Task: estimate the PBE0 result for A-type Dy₂O₃.
Answer: ρ_calc 9.21 g/cm3 and energy relative to competing phases 61 meV/atom
When Dy2O3 (Ia-3) is measured, the density is 8300 kg/m³.

Task: estimate the DFT (r2SCAN) result for Zr3MnOs2 (space group P4/mmm).
Answer: ρ_calc 10.98 g/cm3, energy relative to competing phases 50 meV/atom, cohesive energy per atom 6.50 eV per atom and Fermi-level density of states 0.66 per eV per atom

Q: What does r2SCAN+U give for KMn(CO3)2 (space group P-1)?
A: The ρ_calc is 2.90 g/cm3 and the energy relative to competing phases is -27 meV/atom.

Q: What does r2SCAN+rVV10 give for monoclinic yttrium nickel indium silicide (Y₄Ni₂InSi₄) (space group C2/m)?
A: The ρ_calc is 5.59 g/cm3, the energy relative to competing phases is -1 meV/atom, the cohesive energy per atom is 5.33 eV per atom and the Fermi-level density of states is 0.30 per eV per atom.

Q: What does DFT (r2SCAN) give for tetragonal ZrOTe (space group P4/nmm)?
A: The ρ_calc is 6.28 g/cm3, the energy relative to competing phases is 35 meV/atom and the cohesive energy per atom is 5.97 eV per atom.

Task: estimate the r2SCAN+U result for Ba2ScSbO6 (space group Fm-3m).
Answer: ρ_calc 6.42 g/cm3 and energy relative to competing phases -126 meV/atom
Experimentally, Ba2ScSbO6 (tetragonal) has a density of 6.54 g/cm³.

Task: estimate the DFT (r2SCAN) result for spinel Lu₂MgS₄.
Answer: ρ_calc 5.08 g/cm3, energy relative to competing phases -13 meV/atom and cohesive energy per atom 5.32 eV per atom

Task: estimate the DFT (r2SCAN) result for hexagonal lanthanum beryllium chromium sulfide (La₃BeCrS₇) (space group P6₃).
Answer: ρ_calc 4.34 g/cm3, energy relative to competing phases 25 meV/atom and cohesive energy per atom 5.29 eV per atom

Task: estimate the r2SCAN+rVV10 result for monoclinic Ba₃Si₄P₆ (space group P2₁/m).
Answer: ρ_calc 3.77 g/cm3, energy relative to competing phases -1 meV/atom and cohesive energy per atom 4.46 eV per atom

Q: What does DFT (r2SCAN) give for Ca5Ga2As6 (space group Pbam)?
A: The ρ_calc is 4.22 g/cm3, the energy relative to competing phases is -16 meV/atom and the cohesive energy per atom is 3.69 eV per atom.
In experiments on it, the density is 4.218 g/cm³ (orthorhombic, X-ray density).

Task: estimate the DFT (r2SCAN) result for Ca4ZnO5 (space group I4/m).
Answer: ρ_calc 3.92 g/cm3, energy relative to competing phases 65 meV/atom and cohesive energy per atom 5.24 eV per atom

Task: estimate the r2SCAN+rVV10 result for rhombohedral barium lanthanum telluride (Ba₅La₃Te₈) (space group R-3m).
Answer: ρ_calc 5.68 g/cm3, energy relative to competing phases 33 meV/atom, cohesive energy per atom 4.72 eV per atom and Fermi-level density of states 0.44 per eV per atom

Task: estimate the r2SCAN+U result for BaCo2(PO4)2·H2O (space group C2).
Answer: ρ_calc 4.09 g/cm3 and energy relative to competing phases 6 meV/atom

Task: estimate the DFT (r2SCAN) result for MnCo5Al4 (space group P4/mmm).
Answer: ρ_calc 6.65 g/cm3, energy relative to competing phases 16 meV/atom, cohesive energy per atom 4.57 eV per atom and Fermi-level density of states 0.26 per eV per atom

Q: What does DFT (r2SCAN) give for orthorhombic Si₂Se (space group Cmce)?
A: The ρ_calc is 3.53 g/cm3, the energy relative to competing phases is 176 meV/atom and the cohesive energy per atom is 4.04 eV per atom.

Task: estimate the DFT (r2SCAN) result for Hf2Ti2N3 (space group C2/m).
Answer: ρ_calc 9.78 g/cm3, energy relative to competing phases 0 meV/atom, cohesive energy per atom 6.95 eV per atom and Fermi-level density of states 0.42 per eV per atom